First-principles data

Crystal & Case & Theory & Remark & Result \\
\hline
C6H6 on the Si-precovered (14.5 atoms nm⁻²), Si-terminated tetragonal WSi2(112) surface & 1.24 nm² cell & rev-vdW-DF2 & the layer rearranges into a lower form than its reference; an adsorbed state may be short-lived; the search may have missed a lower arrangement of the layer & shortest C–Si bond length between adsorbate and surface 1.97 Å; maximum C-C bond length within the adsorbate 1.50 Å \\
CH3C(CH2)NCHCH adsorbed on Ni/Si-terminated NiSi(010) (axes b < a < c) & - & rev-vdW-DF2 & - & shortest C–Si bond length between adsorbate and surface 1.88 Å; shortest N–Si bond length between adsorbate and surface 1.90 Å; maximum C-C bond length within the adsorbate 1.50 Å; maximum C–N bond distance in the adsorbate 1.42 Å \\
CHOH surface species on C54-TiSi2(131) with Si and Ti in the outermost layer (axis lengths a < b < c) & - & rev-vdW-DF2 & - & shortest C–Si bond length between adsorbate and surface 1.86 Å; shortest C–Ti bond length between adsorbate and surface 2.23 Å; shortest O–Ti bond length between adsorbate and surface 2.10 Å; d(C–H) in the adsorbate 1.11 Å; d(C–O) in the adsorbate 1.47 Å; d(O–H) in the adsorbate 0.98 Å \\
CH2 adsorbate on the Si termination of NbSi2(10-12) with an existing CH3 adlayer (7.8 CH3 nm⁻²) & 1.53 nm² cell & rev-vdW-DF2 & the surface itself rearranges; an adsorbed state may be short-lived; may include a further rebuilding of the surface & shortest C–Si bond length between adsorbate and surface 1.88 Å; shortest C–Nb bond length between adsorbate and surface 2.75 Å; shortest H–Nb bond length between adsorbate and surface 2.12 Å; maximum C–H bond distance in the adsorbate 1.15 Å \\
CH3C(C)O adsorbed on Si-terminated MnP-type RhSi(011) (axes b < a < c) precovered with 15.2 Si per nm² & 1.58 nm² cell & rev-vdW-DF2 & the surface itself rearranges & shortest C–Si bond length between adsorbate and surface 1.85 Å; shortest O–Si bond length between adsorbate and surface 1.70 Å; maximum C-C bond length within the adsorbate 1.49 Å; d(C–H) in the adsorbate 1.10 Å; d(C–O) in the adsorbate 1.38 Å \\
cyclo[C(CH)CCHCHCH] adsorbed on Si-terminated PtSi(011) (axes b < a < c) precovered with 15.8 Si per nm² & 1.58 nm² cell & rev-vdW-DF2 & the surface itself rearranges; the search may have missed a lower arrangement of the layer & shortest C–Si bond length between adsorbate and surface 1.82 Å; maximum C-C bond length within the adsorbate 1.50 Å \\